α-cristobalite SiO2 cut along the (101) plane and hydroxylated to 4.9 Q³ Si–OH groups per nm², etch step (*O)3SiF + HF(g) → (*O)2SiF2 + *OH (HF breaking the Si-O back bond; biaxially strained by +4%), 1.76 nm² cell
functional: r²SCAN+rVV10
highest occupied level of the slab (before the step, relative to vacuum): -7.96 eV
lowest unoccupied level of the slab (before the step, relative to vacuum): -1.48 eV
change in the cell's outward dipole (at the transition state, from the surface before the step): -0.13 e Å